missing O atom near the interface of a HfO$_2$ film on GaAs(110), depth 2.0 Å into a-HfO$_2$ above interface 1, the upper GaAs(110) face, bonded to 3 Hf by DFT-r2SCAN (remark: one site in one model; shallow levels aren't counted; a lower structure may be missing) => stable charge with the Fermi level at the VBM of GaAs 2 e, stable charge with the Fermi level at the CBM of GaAs 0.00 e
wurtzite gallium(III) nitride, As substitutional on N paired with a Mg substitutional on Ga, charge 0, spin 1/2, about C3v symmetry, nucleus: Mg with 4 N at 1.99 to 2.46 Å and 1 As at 2.52 Å, part of the defect, 2.52 Å from the atom with the most spin by DD-PBE0 on HSE06 geometries (remark: the isotropic part lacks core polarization) => isotropic ²⁵Mg hyperfine coupling a 5.37 MHz, axial ²⁵Mg hyperfine coupling b (A∥ = a + 2b) -1.57 MHz
monoclinic hafnia, In substitutional on Hf paired with a Nb substitutional on Hf, lowest formation energy configuration for each q by DD-r2SCAN (remark: the supercell may bias an open shell's anisotropy; not checked against measurements) => slope of the formation energy with tensile biaxial strain in the (001) plane (charge +1, Fermi level at the valence band top) 46 meV/%, slope of the formation energy with tensile strain under uniaxial stress along [100] (charge +1, Fermi level at the valence band top) 28 meV/%
bare CoSi2(111), ending in a Si-Co-Si trilayer, Ni atom (bonded to 6 C, and to Si and Co of the surface) of intact adsorbed NiCp2, coverage 0.91 per nm² by RPBE ΔSCF on r2SCAN+rVV10 geometries (remark: its lab check passed, but had no case like this; partly dissociated, with a bond stretched by over 18%; its calibration, in a metal, may not carry over; less sure for a transition metal in a compound) => core-level Ni 2p3/2 binding energy (from the Fermi level, calibrated to one measured line) 852.88 eV
the reaction SiH3N(CH3)2* → N(CH3)2* + SiH3* on Si-terminated PtSi(011) (axes b < a < c) precovered with 6.3 Cl per nm², 1.58 nm² cell by r2SCAN+rVV10//rev-vdW-DF2 (remark: the same calculation in rev-vdW-DF2 missed its lab check on clean surfaces' barriers; the surface itself rearranges; it binds differently on the clean surface) => energy of the transition state less that on the clean surface, both relative to the gas 2.00 eV
gaseous GeMe3(OSiH3), name: trimethyl(siloxy)germane by binary-encounter-Bethe (BEB) theory on G0W0 levels//ωB97X-D3(BJ) (remark: not checked against measurements) => total electron-impact ionization cross section at 100 eV 18.1 Å², total electron-impact ionization cross section at 200 eV 14.1 Å², total electron-impact ionization cross section at 500 eV 8.15 Å², total electron-impact ionization cross section at 1000 eV 4.90 Å²
the aqueous reaction H2O + Zr(OH)(OSiH3)3 → SiH3(OH) + Zr(OH)2(OSiH3)2, undissociated molecules at 1 mol/L in pure water, no explicit solvent by ωB97M-V/SMD//B3LYP-D4 (remark: checked against only a few measurements) => Gibbs energy of reaction at 25 °C 18.8 kJ/mol, electronic energy of reaction 31.9 kJ/mol
amorphous In-Ga-Zn oxide (In:Ga:Zn = 1:2:1), Zn atom (bonded to 4 O; 3.02 Å from the defect) at an O vacancy (charge +2; the missing O was bonded to 1 In and 2 Ga; nearest metals In at 2.4 Å, Ga at 2.4 Å, Zn at 2.7 Å, Zn at 2.8 Å and Zn at 3.0 Å) by DFT-r2SCAN (remark: not checked against measurements; a learned potential made the glass; without the cell's charged background, about 0.2 eV higher per unit of positive charge; with the core hole its sign may differ) => initial-state Zn 1s binding-energy shift (relative to its element's mean in the defect-free film) 0.12 eV, initial-state Zn 1s binding-energy shift (relative to the same atom without the defect) -0.10 eV